Calculated properties

Formula & System & Functional & Remark & Quadrupole coupling C_Q of ¹⁷O [MHz] & Field-gradient asymmetry η \\
\hline
amorphous InGaZnO₄ generated with a cooling rate of 3 K/ps & O atom (neighbours Ga at 1.81 Å (which has 4 O), Zn at 1.93 Å (4 O), Ga at 1.95 Å (4 O); 2.59 Å from the defect) at interstitial H (charge -1; as H on metal; nearest metals Ga at 1.6 Å, Zn at 2.0 Å, Zn at 2.4 Å, Ga at 3.1 Å and Zn at 3.1 Å) & r²SCAN & such values missed their lab check; a learned potential made the glass; usually not the lowest form at this charge & 3.54 & 0.81 \\